DFT results

Ga2AlN3 [Imm2] | DFT-r2SCAN | shear modulus: 119 GPa | Young's modulus: 297 GPa
FeCo3 [P-6m2] | DFT-r2SCAN | volume: 11.0 Å³/atom
Ag3V4O12 [P1] | r2SCAN+U | calculated least direct gap: 0.17 eV
InAl2P3 [Imm2] | a fit to the RPA's screening (on r2SCAN's bands) | inverse range of the screening: 1.21 Å⁻¹
NaPd5Si2(114) slab [I4/mmm] | DFT-r2SCAN | work function: 4.35 eV
Sm4InSe2 [Cmcm], (012) surface | r2SCAN+rVV10 | work function: 3.61 eV
Ca6Zn2N [Fm-3m] | DFT-r2SCAN | volume: 27.2 Å³/atom
CuMg2InS4 [Pmn21] | r2SCAN+rVV10 | calculated band gap: 1.54 eV
Fe3Co4In [P4/mmm] | DFT-r2SCAN | net magnetic moment: 1.88 μB/atom
Zn3In2O6 [P1] | DFT-r2SCAN | bulk modulus: 148 GPa
NaCrSi2O6 [C2/c] | the RPA on the spins' coupling (on r2SCAN+U's orbitals) (remark: too small to rank the orders) | lead of parallel spins by the RPA: 0.0 meV per magnetic atom
orthorhombic Mn2B [Fddd] | DFT-r2SCAN | shear modulus: 181 GPa | Young's modulus: 428 GPa
Zn5Te4S [P3m1] | r2SCAN+rVV10 | bulk modulus: 55 GPa
HgZn2Te2Se(010) slab [Cmc2_1] | r2SCAN+rVV10 | surface energy: 0.34 J/m2
C-type promethia | DFT-r2SCAN | shear modulus: 55 GPa | Young's modulus: 146 GPa
K2SiP2 [Ibam] | LAK | net magnetic moment: 0.00 μB/atom